Computed values

We ran DFT-r2SCAN on Ti5Si3C (P63/mcm) and found that its elongation of the Wulff shape is 1, its Wulff shape flatness is 1.04, its fraction of the Wulff shape covered by the predominant {hkl} family is 33 %, its mean surface energy of the equilibrium morphology is 2.21 J/m2, its energy of formation of a 5 nm nanocrystal is -0.634 eV per atom and its degree of sphericity of the equilibrium crystal habit is 0.96.